Simulation summary

1. Ta2Mg2O7 (P-1): r2SCAN mean phonon frequency (Mg) 329 cm-1, mean phonon frequency (Ta) 183 cm-1, mean phonon frequency (O) 460 cm-1